Simulation summary

Q: What does DFT (r2SCAN) give for TaZrTi2N4 (C2/m)?
A: The volume is 10.4 Å³/atom.

Task: estimate the MACE-MPA-0 (machine-learned potential) result for ordered MgGa0.5Al1.5O4 (C2/m).
Answer: volume 9.8 Å³/atom

Task: estimate the PET-OMat-S (machine-learned potential) result for In6GaPAs6 (R3m).
Answer: volume 28.4 Å³/atom

Q: What does PET-OMat-S (machine-learned potential) give for ordered Ge0.25Sn0.75O2 (P-4m2)?
A: The volume is 13.4 Å³/atom.